Calculated properties

Within HSE, Co4 Pt1 Si5 (P4/m, #83) (remark: doubtful) is found to have a formation enthalpy of -0.23 eV atom⁻¹. Within HSE, ordered Sn<sub>0.25</sub>Ge<sub>0.5</sub>Si<sub>0.25</sub>Te<sub>2</sub> (P-4, #81) is found to have a strong-absorption edge at α = 10 × 10⁴ cm⁻¹ of 1.547 eV, a reflectance R at λ = 589 nm of 42.96 %, a real part of the complex refractive index at 589 nm of 4.067, an Im(ñ) at 589 nm of 1.687, a real part of the complex refractive index at 193 nm of 1.427 and an Im(ñ) at 193 nm of 2.087. Within SOGGA, Au3 Ba1 Sr1 (Amm2, #38) (under 2 GPa pressure) is found to have an average volume per atom of 26.3 Å^3/atom. manganese aluminum (MnAl) (P4/mmm, #123) (uniaxial strain ε = -2.25% along [001]) was studied in LDA, where its total magnetic moment per atom equals 1.00 μB per atom. Mn1 Pd1 S3 Se1 (Cm, #8) (uniaxial strain ε = +0.8% along [010]) was studied in SCAN+rVV10, where its total magnetic moment per atom equals 0.49 μB per atom. Er1 Ga5 Ni1 (P4/mmm, #123) was studied in SevenNet-0 (machine-learned potential), where its formation enthalpy equals -0.48 eV atom⁻¹. Within PET-OMat-S (machine-learned potential), Ce1 Fe2 Ga3 (P6/mmm, #191) is found to have a formation enthalpy of -0.27 eV atom⁻¹. sodium hydrogen selenide (NaHSe) (C2/m, #12) was studied in M06-HF, where its strong-absorption edge at α = 10 × 10⁴ cm⁻¹ equals 8.304 eV, its reflectance R at λ = 589 nm equals 4.615 %, its real part of the complex refractive index at 589 nm equals 1.547, its Im(ñ) at 589 nm equals 0.000 and its real part of the complex refractive index at 193 nm equals 1.703.